{"formula": "the gas-phase reaction La(OAc)3 → La(OAc)2 + OAc", "xc": "PBE0-D3(BJ)", "shortest La-O distance to the leaving ligand in the reactant [Å]": 2.434, "r_max(La–O), leaving ligand, reactant [Å]": 2.437, "total Wiberg-Mayer bond order to the leaving ligand": 0.83, "net charge on the dissociating ligand in the undissociated reactant from Bader analysis [e]": -0.77, "unrelaxed electronic dissociation energy [kJ/mol]": 589}
{"formula": "zinc-blende GaSb", "sg": "F-43m", "case": "Ge on Sb's site, charge -1, no free-carrier scattering, 1e20 defects/cm³", "xc": "PBEsol (partly with r²SCAN force constants) + T-matrix and Boltzmann transport", "remark": "the same calculation in r2SCAN missed its lab check on dopants that give free carriers; the defect's scattering is probably a little low; the host's gap nearly or wholly closes in this functional", "mode-averaged phonon-defect scattering rate at 0.5 THz with only the interatomic force constants (IFCs) perturbed [ns⁻¹]": 0.0020, "mode-averaged phonon-defect scattering rate at 1 THz with only the interatomic force constants (IFCs) perturbed [ns⁻¹]": 0.15, "mode-averaged phonon-defect scattering rate at 1.5 THz with only the interatomic force constants (IFCs) perturbed [ns⁻¹]": 4.9, "mode-averaged phonon-defect scattering rate at 2 THz with only the interatomic force constants (IFCs) perturbed [ns⁻¹]": 2.4, "mode-averaged phonon-defect scattering rate at 3 THz with only the interatomic force constants (IFCs) perturbed [ns⁻¹]": 0.51}
{"formula": "non-crystalline InGaZnO₄ formed by cooling at 3 kelvin per picosecond", "case": "O atom (neighbours Ga at 1.89 Å (which has 4 O), Ga at 1.94 Å (4 O), Zn at 2.05 Å (4 O), Zn at 2.12 Å (4 O); 1.91 Å from the defect) at an O vacancy (charge +1; the missing O was bonded to 1 In, 1 Ga and 1 Zn; nearest metals Ga at 1.6 Å, Zn at 1.8 Å, In at 2.0 Å, Zn at 3.4 Å and In at 3.4 Å)", "xc": "LAK on r²SCAN geometries", "remark": "not checked against measurements; a learned potential made the glass; this form is never the stable one in HSE06", "contact hyperfine parameter for O-17 [MHz]": -116, "¹⁷O hyperfine tensor eigenvalue closest to zero [MHz]": -104, "¹⁷O hyperfine coupling A_yy (intermediate-magnitude principal value) [MHz]": -104, "principal ¹⁷O hyperfine coupling constant of largest magnitude [MHz]": -139}
{"formula": "the reaction Ti(N(CH3)2)3(Cp)* → Ti(N(CH3)2)3* + (Cp)* on Si-terminated C54-TiSi2(111)", "xc": "optB88-vdW//rev-vdW-DF2", "remark": "this method puts whole depositions too far uphill; the surface itself rearranges", "reaction energy E_rxn, non-interacting separate adsorbates [eV]": -0.25}
{"formula": "bare Cu(111)", "case": "reaction HfCp(NMe2)3 → Hf(C5H5)(NMe2)2* + NMe2* (HfCp(NMe2)3 = (cyclopentadienyl)tris(dimethylamido)hafnium) at a full inhibitor layer of benzenethiol (bound by PhSH → C6H5S* + ½ H2; 5.4 per nm²), less one molecule per cell,, 1.48 nm² cell, gas at 10 Pa", "xc": "transition-state theory on optB88-vdW//r²SCAN+rVV10", "remark": "not checked against measurements; a surface atom is drawn up, over an unknown barrier; from a constrained structure, not a true saddle; the inhibitors move aside, over an unknown barrier; with estimated vibrations", "log10 of the surface reaction rate constant relative to the adsorbed state, k in s⁻¹, T = 250 °C": -23.7}
{"formula": "tetragonal (P42/nmc) HfO2 with Gd on 6.25% of the cation sites and compensating vacancies on 1.56% of the O sites", "case": "clamped to the polar phase's (001) plane at -2% biaxial strain, in its own lowest orientation, one quasi-random Hf30Gd2O63 cell", "xc": "r²SCAN+rVV10", "mean BEC of Gd [e]": 4.05, "mean BEC of Hf [e]": 5.26, "mean BEC of O [e]": -2.64}
{"formula": "AlH(CH₃)₂I(ads) + TiI₃(ads) → Ti(CH₃)I₃(ads) + AlH(CH₃)I(ads) on Al-terminated γ-TiAl(110)", "xc": "harmonic transition-state theory on r²SCAN+rVV10//rev-vdW-DF2", "remark": "the same calculation in rev-vdW-DF2 missed its lab check on barriers; the energy of spin polarization is rev-vdW-DF2's; only an estimate, as no saddle converged; the slab's lower magnetic state isn't used", "log10 of the backward rate constant in site⁻¹ s⁻¹ at 300 °C and unit coverages": 9.7}
{"formula": "reaction Al(N(CH3)2)(Cp)* → Al(N(CH3)2)* + (Cp)* on Al-terminated Al3Ti(110)", "xc": "optB88-vdW//rev-vdW-DF2", "remark": "the same calculation in rev-vdW-DF2 missed its lab check; the saddle has no imaginary mode on a rigid slab", "forward barrier E_a,fwd, referenced to the adsorbed reactant [eV]": 0.93}
{"formula": "inward diffusion of O at the stepped Ir(211) surface", "case": "the most weakly bound atom of an adsorbed layer of 9.6 O atoms/nm² (7 per cell), with the others left on the surface, from its most stable site on the surface to that up to 2.15 Å deep", "xc": "r²SCAN+rVV10 + harmonic transition-state theory on rescaled rev-vdW-DF2 geometries and vibrations", "remark": "not checked against measurements; rough, as the saddle is mainly a motion of other atoms; the saddle leads to a state with another adatom moved", "log₁₀(k/s⁻¹) at 200 °C": -7.1, "log₁₀(k/s⁻¹) at 300 °C": -3.6, "log₁₀(k/s⁻¹) at 400 °C": -1.2}
{"formula": "clean Pt(111)", "case": "one impact of a neutral 14.3 eV Xe atom, incidence angle 45° from the surface normal, impact parameters 1.40 and 1.12 Å to two top-layer Pt atoms, slab at 0 K, depth measured from the topmost host atom, positive inward", "xc": "r²SCAN molecular dynamics", "remark": "one trajectory, not a mean", "lattice kinetic energy of the slab at time 313.9 fs [eV]": 2.69}
{"formula": "O vacancy whose neighbors include 2 N in place of 2 O, near the interface of a-HfO₂ on a-In₃GaZn₂O₈", "case": "0.5 angstroms inside the In₃GaZn₂O₈ (amorphous) from interface 1", "xc": "DFT-HSE06", "remark": "one site in one model", "net spin moment, q = 0 [μB]": 0.00}
{"formula": "amorphous In-Ga-Zn oxide (In:Ga:Zn = 1:2:1)", "case": "O atom (bonded to 2 Ga and 1 Zn; 3.13 Å from the defect) at interstitial H (charge -1; as a hydroxyl; nearest metals Zn at 2.4 Å, Ga at 2.5 Å, Zn at 2.6 Å, Ga at 2.7 Å and Zn at 2.7 Å)", "xc": "DFT-r2SCAN", "remark": "not checked against measurements; a learned potential made the glass; it may ionize in a larger cell; metals trap two of the electrons, and in HSE06 such forms are almost never as stable as charge +1; without the cell's charged background, about 0.2 eV higher per unit of positive charge; with the core hole its sign may differ", "initial-state ΔBE(O 1s) vs. the O mean in the defect-free film [eV]": 0.02, "O 1s binding energy shift in the initial-state approximation, relative to the same atom without the defect [eV]": 0.00}
{"formula": "reaction 2 Ir(acac)(CO)2(g) + 11 AlH3(N(CH3)3)(g) → Ir2Al9(s) + 2 AlH2(acac)(g) + 11 N(CH3)3(g) + 4 CO(g) + 29/2 H2(g)", "case": "acac: acetylacetonate", "xc": "rev-vdW-DF2", "remark": "this method missed its lab check, putting depositions too far uphill", "reaction energy without zero-point or thermal corrections [eV]": -5.51, "Gibbs free energy change at 200 °C for gaseous reactants and products each at 1 bar [eV]": -17.30, "Gibbs free energy change at 300 °C for gaseous reactants and products each at 1 bar [eV]": -19.55, "Gibbs free energy change at 400 °C for gaseous reactants and products each at 1 bar [eV]": -21.82}
{"formula": "clean W(110)", "case": "Si2Cl6 adsorbed on a full inhibitor layer of (dimethylamino)trimethylsilane (bound by SiMe3(NMe2) → SiC5H14N* + ½ H2; 2.0 per nm²), less one molecule per cell,, 1.48 nm² surface unit cell", "xc": "optB88-vdW//r²SCAN+rVV10", "remark": "not checked against measurements; its electronic state is in doubt", "energy change on adsorption of the intact molecule (negative if bound) [eV]": -1.05}
{"formula": "gaseous MeNO2", "case": "name: nitromethane", "xc": "PBE0-D3(BJ)//ωB97X-D3(BJ)", "remark": "this method's mean absolute error is over its lab check's limit", "adiabatic electron affinity EA_ad [eV]": 0.24}
{"formula": "alpha-quartz silica", "case": "F-for-O substitution neighboring an interstitial H atom (F_O–Hᵢ), charge +1, spin 1/2, about C1 symmetry, nucleus: H with 1 Si at 1.98 Å and 2 O at 2.25 to 2.27 Å, part of the defect and with the most spin", "xc": "DFT-HSE06", "remark": "this charge is never the stable one", "¹H isotropic hyperfine coupling constant [MHz]": 1351, "electron–nuclear dipolar coupling A_dip of ¹H (A∥ = A_iso + 2A_dip) [MHz]": 7.24, "spin-up minus spin-down electron count in the atom's Voronoi cell [electrons]": 0.756, "atomic s spin population ρ_s (PAW sphere) [electrons]": 0.361, "p contribution to the site's PAW-sphere spin magnetisation [electrons]": 0.001}
{"formula": "gaseous SO2F2", "case": "name: sulfuryl fluoride", "xc": "B2GP-PLYP-D3(BJ)//ωB97X-D3(BJ)", "remark": "not checked against measurements", "first vertical ionization energy [eV]": 13.59, "adiabatic ionisation energy [eV]": 12.99, "VDE (anion) [eV]": 4.18}
{"formula": "wurtzite AlN with 16.7% Zn and 16.7% Si on the cation sublattice", "case": "(0001) film, ε_xx = ε_yy = +2%, single SQS cell (Al₃₂Zn₈Si₈N₄₈)", "xc": "DFT-r2SCAN", "remark": "not checked against measurements", "stiffened longitudinal acoustic velocity along c [km/s]": 9.91}
{"formula": "a-InGaZnO (In:Ga:Zn = 2:3:1)", "case": "O atom (bonded to 3 In at 2.05 to 2.21 Å), pristine structure from quench run 1", "xc": "HSE06 on r²SCAN geometries", "remark": "such values missed their lab check; a learned potential made the glass", "NQCC C_Q for ¹⁷O [MHz]": 5.78}
{"formula": "F-modified H-Si(111) (originally one H on each top Si, 5.2 F/nm² in place of H)", "case": "recoil ejection of F from the surface, fluorine at the very top of the slab, attached through 1 F–Si bond, recoiling perpendicularly outward, 0 K, 1.15 nm² cell", "xc": "DFT-r2SCAN", "remark": "on a coarse k-mesh that may miss the band edges", "calculated band-gap energy of the slab before the impulse is applied [eV]": 1.39}
{"formula": "oxygen vacancy near the a-ZrO₂/a-Al₂O₃ interface", "case": "3.0 Å from interface 1 in a-Al₂O₃, coordinated by 3 Al", "xc": "DFT-r2SCAN", "remark": "one site in one model; the glass itself may hold the carrier; not converged with the cell's size; a lower structure may be missing; the same calculation in HSE06 missed its lab check", "ε(+2/0) − E_VBM, a-ZrO₂ [eV]": 3.55}
{"formula": "Li₂AgIn", "sg": "F4̄3m, No. 216", "case": "(001) surface orientation, [110] transport direction, no grain boundaries, purely diffuse surface scattering", "xc": "r²SCAN + a Boltzmann size-effect model", "remark": "not checked against measurements; its bulk resistivity comes from a calculation that missed its lab check", "square-wire resistivity at 295 K and 5 nm linewidth [micro-ohm cm]": 27.9, "square-wire resistivity at 295 K and 10 nm linewidth [micro-ohm cm]": 17.6, "square-wire resistivity at 295 K and 20 nm linewidth [micro-ohm cm]": 12.4}
{"formula": "(Ga, F) co-substituted perovskite SrHfO₃ (1 Ga on Hf sites and 1 F on O sites per 8 formula units)", "case": "most stable configuration found, fully relaxed, P1 symmetry, pseudocubic a ≤ b ≤ c, clamped single-domain values at 0 K", "xc": "DFT-PBEsol", "remark": "the same calculation in r2SCAN+rVV10 missed its lab check", "average total (electronic + ionic) dielectric constant": 27.9, "static dielectric constant ε_0 in the a direction": 26.6, "b-axis static k value": 26.5, "static dielectric constant along c": 30.6}
{"formula": "ruthenium monosilicide", "sg": "Pm3̄m, No. 221", "xc": "PBEsol on rescaled r²SCAN geometries", "remark": "not checked against measurements", "bulk ballistic conductance per unit area along [110] at 300 K [×10¹⁵ S/m²]": 0.451}